DFT results

(101) surface of α-cristobalite SiO2 with a single-silanol density of 4.9 nm⁻², C atom (in C8H17FeN2; bonded to 3 H and C; C-C 1.53 Å; one of 4 alike) of the adsorbed product of the step O-H* + Fe(iPr-amd)2 → O-Fe(iPr-amd)* + HiPr-amd (iPr-amd = N,N'-diisopropylacetamidinato), adsorption density 0.61 nm⁻² by r2SCAN ΔSCF on r2SCAN+rVV10 geometries (remark: its lab check passed, but had no case like this; the product may have lower forms; less sure, as electrons probably drifted into a level that the hole pulls down) => core-level C 1s binding energy (from the vacuum level of the adsorbate-free surface, calibrated to one measured line) 289.94 eV
HfO2(-111) (monoclinic, hydroxylated, 2.3 terminal OH + 2.3 bridging OH + 2.3 H2O per nm²), C atom (bonded to H and 2 C) of intact adsorbed acetylacetone (enol), adsorption density 0.76 nm⁻² by PBEsol ΔSCF on r2SCAN+rVV10 geometries (remark: its lab check passed, but had no case like this; at best metastable, as a reacted form is lower) => core-level C 1s binding energy (from the vacuum level of the adsorbate-free surface, calibrated to one measured line) 290.38 eV
surface-hydroxylated m-ZrO2(-111) (4.5 OH_br/nm²), C atom (bonded to 2 H, C and Ru) of intact adsorbed RuCpEt(CO)2, adsorption density 0.75 nm⁻² by HSE06 ΔSCF on r2SCAN+rVV10 geometries (remark: its lab check passed, but had no case like this) => core-level C 1s binding energy (from the vacuum level of the adsorbate-free surface, calibrated to one measured line) 289.28 eV